Computed values

At the r2SCAN ΔSCF on r2SCAN+rVV10 geometries level, a Ti atom (bonded to 4 Cl, and to 3 O of the surface) of intact adsorbed TiCl4 on hydroxyl-terminated α-Al2O3(0001) at a bridging OH coverage of 15.3 nm⁻² (coverage 0.73 per nm²) (remark: not checked against measurements; less sure for a transition metal in a compound) shows an initial-state contribution to the Ti 2p3/2 core-level shift relative to Ti bonded to 4 Cl in gas-phase TiCl4 of -1.33 eV.